Simulation summary

Al atom at the [11̄00]-axis symmetric tilt grain boundary on the (112̄2) plane of hcp Ru, Ru substitutional site, 1.2 Å off the boundary plane, 1 solute/0.95 nm² by DFT-r2SCAN (remark: this method missed its lab check) -> segregation energy from a substitutional site in bulk Ru (negative if bound) -0.18 eV
a-SiO₂ (1 OH per 6 Si, Si₃₆O₇₅H₆ supercell), reaction Si-O + HF → Si-F + H-O of one molecule with one Si-O bond, site selected as typical, Si–O distance 1.62 Å, first shell of 4 O for the attacked Si and 2 Si for the leaving O, Si–O–Si = 131° by r2SCAN on r2SCAN+rVV10 geometries (remark: not checked against measurements; the glass is a bond-switching model) -> energy of the molecule beside the bond before it reacts (relative to the free gas and the empty glass) 0.33 eV
amorphous SiO₂ dried to 1.4 free OH per nm², with strained Si atoms exposed, AsH3 adsorbed, 1.45 nm² of surface per supercell by r2SCAN+rVV10 (remark: not checked against measurements; one patch of a glass that a learned potential made; the slab has a lower form) -> molecular adsorption energy (negative if bound) -0.40 eV
Ga–O scission by HCl(aq) in a cluster model of In, Ga, Zn or Sn oxide such as IGZO or ITO (Ga(OH)₂(H₂O)–OZn(OH)(H₂O)₂), reactants plus 3 explicit H2O, preformed etchant complex conc. 1 M, incoming group attaches to the metal first by B3LYP-D4/C-PCM (remark: this method missed its lab check; the metal has fewer neighbors than in many solids, so may react far more easily than its film; the metal may hold too few waters; ωB97M-V's barriers on metals are below measured ones; forms with a further bridge, which can be much lower, were left out) -> Gibbs energy rise at 25 °C (between the two points that set ωB97M-V's barrier) 42.3 kJ/mol
La-doped zinc-blende AlN (16.7% of cations replaced), fully relaxed, single Al₄₀La₈N₄₈ SQS by DFT-r2SCAN (remark: not checked against measurements) -> lattice constant a 4.563 Å
the reaction MoCl4* + BH2* → MoCl3* + BH2Cl* on Mo(110) by harmonic transition-state theory on optB88-vdW//rev-vdW-DF2 (remark: the same calculation in rev-vdW-DF2 missed its lab check on barriers; only an estimate, as no saddle converged) -> log10 of the forward rate constant in s⁻¹ (200 °C, per site at unit coverages) -0.1, log10 of the forward rate constant in s⁻¹ (300 °C, per site at unit coverages) 2.2, log10 of the forward rate constant in s⁻¹ (400 °C, per site at unit coverages) 3.8, log10 of the backward rate constant in s⁻¹ (300 °C, per site at unit coverages) 13.1
amorphous InGaZnO4 (cooled at 3 K/ps), O atom (bonded to 1 In, 1 Ga and 1 Zn; to 1 In, 2 Ga and 1 Zn without the defect; 1.93 Å from the defect) at an O vacancy (charge +2; the missing O was bonded to 1 Ga and 2 Zn; nearest metals Ga at 2.0 Å, Zn at 2.1 Å, Zn at 2.7 Å, Ga at 3.1 Å and Ga at 3.1 Å) by LAK on r2SCAN geometries (remark: such values missed their lab check; a learned potential made the glass; the structure isn't a minimum in HSE06; includes a lasting rearrangement of the glass; the sign means little, as η is near 1) -> quadrupole coupling C_Q of ¹⁷O -3.94 MHz
single gas-phase pair of neutral Mg and Ar atoms, lowest electronic state found, relative to the separated-atom limit by scalar-relativistic ωB97M-V (remark: not checked against measurements) -> interaction energy (0.9 Å apart) 94.73 eV, interaction energy (1 Å apart) 67.90 eV, interaction energy (1.1 Å apart) 48.53 eV, interaction energy (1.2 Å apart) 34.06 eV, interaction energy (1.3 Å apart) 23.57 eV, interaction energy (1.4 Å apart) 16.24 eV
WSi₂ (I4/mmm, tetragonal), cleavage on the (101) plane, C11b-type structure, split across a 0.98 Å interlayer gap, exposing silicon on each face by r2SCAN+rVV10 on r2SCAN geometries (remark: not checked against measurements) -> relaxed work of separation (both faces together, in the 1×1 cell) 5.13 J/m², rigid work of separation (both faces together, unrelaxed) 5.43 J/m², peak traction (in rigid separation, estimated at r2SCAN's peak opening) 42.6 GPa
0.25 ML O(fcc)/Ir(111)-(2×2), surface O atom (bonded to 3 Ir, and to Hf of the adsorbate; 0.1 Å above the adsorbate-free surface's top heavy atom) beside intact adsorbed Hf(NMe2)4, adsorption density 0.98 nm⁻² by PBEsol ΔSCF on r2SCAN+rVV10 geometries (remark: its lab check passed, but had no case like this) -> core-level O 1s binding energy (from the Fermi level, calibrated to one measured line) 530.75 eV
the gas-phase reaction SiH3(dmae) → SiH3 + dmae, dmae: 2-dimethylaminoethoxo by a collision-limit estimate on PBE0-D3(BJ) (remark: not checked against measurements) -> log10 of an upper bound on the high-pressure rate constant in s⁻¹ (200 °C) -27.7, log10 of an upper bound on the high-pressure rate constant in s⁻¹ (300 °C) -19.4, log10 of an upper bound on the high-pressure rate constant in s⁻¹ (400 °C) -13.6
ZrAu₃ (Pmmn, orthorhombic), r2SCAN-relaxed structure, a < c < b by DFT-PBEsol -> mean Fermi velocity 5.32 ×10⁵ m/s
amorphous multicomponent oxide with In, Ga and Zn cations in a mole ratio of 1:4:1, Ga atom (bonded to 5 O at 1.85 to 2.12 Å), defect-free, melt-quenched sample 2 by r2SCAN with semicore states (remark: such values missed their lab check; a learned potential made the glass) -> quadrupole coupling C_Q of ⁷¹Ga 11.8 MHz
diamond-cubic Ge, Ag substitutional, total magnetization (μB): 1 for q = 0, 2 for q = -1 by HISS (remark: the spin is unsure; this method missed its lab check) -> transition level above valence band (0/-1) 0.34 eV, transition level below conduction band (0/-1) 0.73 eV; vs expt.: Ge (Fd-3m): defect level above the valence band = 0.13 eV (for Ag, 300 K, acceptor), defect level below the conduction band = 0.09 eV (for Ag, acceptor)
Si (Fd3̄m, cubic), interstitial N at the Frank partial of interstitial type, Burgers vector 1/3⟨111⟩, line along ⟨110⟩, fault plane (111), core structure: 5/7 ring, with every atom fourfold, one defect per 15.4 Å of line by DFT-r2SCAN -> distance from N to its nearest atom (in the bulk, charge 0) 1.72 Å, Löwdin charge of N (in the bulk, charge 0) -0.94 e, Hirshfeld moment of N (in the bulk, charge 0) 0.04 μB, relaxation volume (in the bulk, charge 0) 4.6 Å³
Al(CH₃CH(CH₂)CH₃)Br₂ fragment on the aluminum/Sc-terminated Al₃Sc(111) surface by optB88-vdW//rev-vdW-DF2 (remark: the same calculation in rev-vdW-DF2 missed its lab check) -> adsorption energy (negative if bound) -2.19 eV, formation energy (against Al(s), HBr(g), CH4(g) and H2(g)) -2.04 eV
the reaction SiCl2OCH(CH2N(CH3)2)(CH3)* → SiClOCH(CH2N(CH3)2)(CH3)* + Cl* on Ni/Si-terminated NiSi(010) (axes b < a < c) by r2SCAN+rVV10//rev-vdW-DF2 (remark: not checked against measurements; the surface itself rearranges) -> reaction energy (each species adsorbed separately) -0.26 eV
the aqueous cleavage of the Hf-O bond of Hf(OH)3-OTi(OH)3 (a cluster model of doped or mixed HfO2) by H2O2 (keeping its O-O bond), 3 further explicit waters, etchant at 1 mol/L, a path on which the metal first binds the new group by r2SCAN-D4/SMD//B3LYP-D4 (remark: this method missed its lab check; the change with temperature is unreliable; the metal has fewer neighbors than in many solids, so may react far more easily than its film; the metal may hold too few waters; ωB97M-V's barriers on metals are below measured ones; forms with a further bridge, which can be much lower, were left out) -> log10 of the Eyring rate per bond in s⁻¹ (80 °C, 1 mol/L of etchant) 2.3
zinc-blende ZnTe, P replacing Te, Δμi = 0 for all elements, relative to the elemental phases by DFT-HSE06 (remark: not checked against measurements) -> formation energy with Fermi level in mid gap 0.48 eV, most stable charge with Fermi level in mid gap -1 e, formation energy with Fermi level at valence band top (charge -1) 1.65 eV
monoclinic HfO₂ (P2₁/c, monoclinic), interstitial C, charge +3, spin 1/2, about C1 symmetry, nucleus: O with 4 Hf at 2.10 to 2.26 Å, 3.01 Å from the atom with the most spin by DFT-HSE06 (remark: this charge is never the stable one) -> isotropic ¹⁷O hyperfine coupling a -5.24 MHz, axial ¹⁷O hyperfine coupling b (A∥ = a + 2b) -2.81 MHz, quadrupole coupling eQVzz/h of ¹⁷O -0.73 MHz, field-gradient asymmetry η 0.47, net spin on the atom (in its Voronoi cell) 0.018 electrons, net s spin on the atom (in its PAW sphere) 0.001 electrons
amorphous In-Ga-Zn oxide (In:Ga:Zn = 2:3:1), O atom (bonded to 1 In and 2 Ga; 3.56 Å from the defect) at an O vacancy holding one H (charge -1; as H on metal; the missing O was bonded to 1 In and 2 Ga; nearest metals Ga at 2.0 Å, In at 2.1 Å, Ga at 2.2 Å, Ga at 2.6 Å and Ga at 3.4 Å) by LAK on r2SCAN geometries (remark: such values missed their lab check; a learned potential made the glass; it may ionize in a larger cell; metals trap two of the electrons, and in HSE06 such forms are almost never as stable as charge +1) -> quadrupole coupling C_Q of ¹⁷O 3.07 MHz
GaN (P6₃mc, hexagonal), O on N's site at the threading mixed (a+c) dislocation, slip vector 1/3⟨11-23⟩, slip plane (11̄00), line sense [0001], minimum-energy core found, single defect in a cell 10.4 Å long along the line by DFT-r2SCAN -> distance from O to its nearest atom (in the bulk, charge +1) 2.03 Å, Löwdin charge of O (in the bulk, charge +1) -0.66 e
gas-phase dissociative electron attachment e⁻ + PH(OMe) → P(OMe) + H⁻ by ωB97M-V//ωB97X-D3(BJ) (remark: not checked against measurements) -> thermochemical threshold energy at 0 K 2.40 eV
bare W(110), ordered monolayer of the carboxylic acid C13H10O2 (R-COOH → RCOO* + ½ H2, R = biphenyl-4-yl), 3.54 molecules per nm², 1 per cell by r2SCAN+rVV10 on rev-vdW-DF2 geometries (remark: not checked against measurements) -> work function of the uncoated surface 5.01 eV
SiBr3I adsorbed on Si-terminated ZrSi2(021) (axes c < a < b) by rev-vdW-DF2 -> zero-point energy change on adsorption 0 eV, net Bader charge on the adsorbate -0.22 e, work function change on adsorption (one adsorbate per 0.92 nm²) -0.01 eV, highest harmonic wavenumber of the adsorbate 440 cm-1
Nb(NH₂)₃⁻ formation by gas-phase elimination of atomic O from NbO(NH₂)₃⁻ by ωB97M-V//ωB97X-D3(BJ) (remark: not checked against measurements; a ground state's spin is unsure) -> dissociation energy at 0 K 7.80 eV
gas-phase abstraction Cu(iPr-amd) + H → Cu(CH3CH(CH3)NC(CH3)NC(CH3)CH3) + H2, iPr-amd: N,N'-diisopropylacetamidinate by PW6B95-D3(BJ)//ωB97X-D3(BJ) (remark: the same calculation in ωB97M-V missed its lab check on transition metals' reaction enthalpies) -> reaction enthalpy at 298 K -105.2 kJ/mol
orthorhombic HfO₂(100) film on an amorphous SiO₂ substrate, O atom (bonded to 2 Si at 1.62 Å with an angle of 121°; 6.2 Å into the amorphous SiO2 from the interface) in a stack by HSE06 ΔSCF (remark: atoms' shifts narrowly missed their lab check; one small model of the interface; includes this model's interface dipole) -> core-level O 1s binding-energy shift (relative to the mean line inside the orthorhombic HfO2) 1.69 eV
YMoC2 (Pnma), r2SCAN structure, axes b < a < c by DFT-PBEsol -> product ρλ of resistivity and mean free path (constant mean free path, along a) 26.8 ×10⁻¹⁶ Ω m², product ρλ of resistivity and mean free path (constant mean free path, along b) 16.4 ×10⁻¹⁶ Ω m², product ρλ of resistivity and mean free path (constant mean free path, along c) 18.9 ×10⁻¹⁶ Ω m², product ρλ of resistivity and mean free path (constant mean free path, from the conductivity's mean over directions) 19.8 ×10⁻¹⁶ Ω m²
ZnO in the P63mc structure containing 5.9×10²⁰ fluorine impurities per cubic centimeter on 1.39% of the oxygen lattice positions, neutral dopants in a periodic supercell, undoped r2SCAN lattice parameters, without SOC by TASK on r2SCAN geometries (remark: the same calculation in HSE06 missed its lab check) -> optical effective mass along c (undoped host with as many electrons in rigid bands) 0.386 m_e, optical effective mass perpendicular to c (undoped host with as many electrons in rigid bands) 0.404 m_e
surface reaction C₂H₆(ads) → 2 CH₃(ads) on the Si-terminated (210) face of TiSi (lattice parameters b < c < a) by RPBE//rev-vdW-DF2 -> energy of the transition state relative to the gas-phase reactant 2.97 eV
LiTaO₃ (R3c, rhombohedral), LiNbO₃ prototype, [101̄0] tensile loading, all other stresses zero by HSE06 on r2SCAN geometries (remark: on a coarse k-mesh that may miss the band edges) -> band gap (at r2SCAN's highest stress) 4.98 eV